| formula | space group | case | theory | result |
|---|---|---|---|---|
| Hf6PdIn2 | P-62m | Cd substituting for In, 1 in 6 | r2SCAN | a-axis lattice constant 8.097 Å; lattice constant c 3.377 Å; average distance from the impurity site to the 11 nearest atoms 3.079 Å; relative change in volume per atom -0.137 % |
| Ag2Al | P2/m | Hg replacing Ag (Hg_{Ag}) (next to 10 Ag and 2 Al), 1 of 16 replaced | r2SCAN | a-axis lattice constant 5.012 Å; cell parameter along the b axis 2.891 Å; lattice constant c 7.109 Å; average distance from the impurity site to the 12 nearest atoms 2.906 Å; relative change in volume per atom 1.149 % |
| LiFeSiO4 | Pc | - | r2SCAN | a-axis lattice constant 4.966 Å; cell parameter along the b axis 5.542 Å; lattice constant c 7.758 Å |
| Ag2Cu3In | P3m1 | - | PBEsol | a-axis lattice constant 2.856 Å; lattice constant c 25.81 Å |